First-principles data

HSE06+BSE run on H3Se2 (P1), at 4 GPa finished: E_B of the lowest-lying direct exciton = 0.575 eV, refractive index at λ = 589 nm from the Bethe–Salpeter equation = 2.796
HSE06+BSE run on lutetium fluoride (LuF3) (Pmmn), on the lattice of LaF3 (remark: doubtful) finished: E_B of the lowest-lying direct exciton = 1.889 eV, optical gap (lowest bright exciton) = 6.196 eV, refractive index at λ = 589 nm from the Bethe–Salpeter equation = 1.717; vs experiment: unstrained LuF3 (Pnma): refractive index 1.525 (at 589 nm)
G0W0+BSE run on HfGa2F8 (C2/m) finished: E_B of the lowest-lying direct exciton = 1.141 eV, optical gap (lowest bright exciton) = 6.128 eV, refractive index at λ = 589 nm from the Bethe–Salpeter equation = 1.628
HSE06+BSE run on LaYSi2O7 (C2/m), C2 order with 67% unlike pairs (remark: doubtful) finished: E_B of the lowest-lying direct exciton = 0.864 eV, refractive index at λ = 589 nm from the Bethe–Salpeter equation = 1.817